Simulation summary

PBEsol predicts that the band of the O-H stretch of weakly hydrogen-bonded OH bonded to Si (the lower in wavenumber of 2 such; 2 modes per cell) at the reacting site before the step O-H* + SiMe3(OMe) → O-SiMe2(OMe)* + CH4 on α-cristobalite SiO2(101) with 4.9 single silanols per nm² (1.6 nm² cell) (remark: not checked against measurements) has an IR intensity per cell with the field normal to the surface of 29 km/mol.
PBEsol predicts that the band of the symmetric Si-Cl stretch of Cl bonded to Si (one mode per cell) at the reacting site after the step SiHCl3(g) → SiHCl2* + Cl* (at two bonded surface atoms (bare Ge and bare Ge)) on otherwise H-passivated (110) surface of Si (1.3 nm² cell) (remark: not checked against measurements; the product may have lower forms) has an IR intensity per cell with the field normal to the surface of 36 km/mol.